## Ir₂V₃Ta₃ in Pmm2
r2SCAN meta-GGA results
average interband contribution to Im(ε) in the 800–2500 nm range: 58

## Sc₄SiC₂Bi in P6̄m2
r2SCAN meta-GGA results
average interband contribution to Im(ε) in the 800–2500 nm range: 13

## SnPt₆Te₂ in I4mm
r2SCAN meta-GGA results
average interband contribution to Im(ε) in the 800–2500 nm range: 40

## AlZr₄C₂Se in P6̄m2
r2SCAN meta-GGA results
average interband contribution to Im(ε) in the 800–2500 nm range: 29